orthorhombic MgGeN2 (space group #33) by r2SCAN+rVV10 → heat of formation -0.79 eV atom⁻¹
Hf3NbN (space group #221) by r²SCAN → heat of formation -0.77 eV atom⁻¹